compound & symmetry & case & method & result \\
\hline
WGeO4 & Pnna & (010) in-plane biaxial strain of +1% & r2SCAN & longest distance from W to its first shell of neighbours 2.122 Å; strain normal to the (010) plane -0.490 % \\
wolframite nickel tungstate & - & +0.75% strain applied along the [001] axis & PBEsol & longest distance from W to its first shell of neighbours 2.101 Å; mean transverse strain -0.238 % \\
WMo & Ama2 & -1.2% uniaxial strain along [010] & r2SCAN & longest distance from W to its first shell of neighbours 3.099 Å; mean transverse strain 0.417 % \\
W2MoSi6 & C222 & +2% biaxial strain in the (001) plane & PBEsol & longest distance from W to its first shell of neighbours 2.716 Å; strain normal to the (001) plane -1.224 % \\
CoWP & Pnma & at 6 GPa & PBE & longest distance from W to its first shell of neighbours 3.073 Å; change in volume -2.078 % \\
W2MoGe3Si3 & Cm & -1.5% strain applied along the [001] axis & PBEsol & longest distance from W to its first shell of neighbours 2.713 Å; mean transverse strain 0.227 % \\
WTiGe2 & Pmm2 & -2.25% uniaxial strain along [001] & r2SCAN & longest distance from W to its first shell of neighbours 3.153 Å; mean transverse strain 0.694 % \\
W2MoO9 & Cmmm & (001) in-plane biaxial strain of -4.5% & PBEsol & longest distance from W to its first shell of neighbours 1.911 Å; strain normal to the (001) plane 0.514 % \\
ordered W0.8Mo0.2 & Fmmm & (100) in-plane biaxial strain of -1% & PBE & longest distance from W to its first shell of neighbours 2.752 Å; strain normal to the (100) plane 0.870 % \\
TiWSn4 & Fdd2 & (001) in-plane biaxial strain of +4.5% & PBEsol & longest distance from W to its first shell of neighbours 3.002 Å; strain normal to the (001) plane -3.021 % \\
VW3Ge4Si4 & Imm2 & pressurized to 5 GPa & PBE & longest distance from W to its first shell of neighbours 2.743 Å; change in volume -2.528 % \\
NbWO4 & Cmmm & +1.5% strain applied along the [100] axis & PBEsol & longest distance from W to its first shell of neighbours 2.034 Å; mean transverse strain -0.256 % \\
W3O8 & Cmmm & (001) in-plane biaxial strain of +0.75% & PBE & longest distance from W to its first shell of neighbours 2.154 Å; strain normal to the (001) plane -0.075 % \\
WMo2VS8 & Imm2 & - & r2SCAN+D3(BJ) & longest distance from W to its first shell of neighbours 2.395 Å \\
Ta2WPtSi4 & Pm & +0.75% strain applied along the [010] axis & PBE & longest distance from W to its first shell of neighbours 2.619 Å; mean transverse strain -0.356 % \\
HfWO5 & Pm & (100) in-plane biaxial strain of -1.5% & PBEsol & longest distance from W to its first shell of neighbours 2.106 Å; strain normal to the (100) plane 0.851 % \\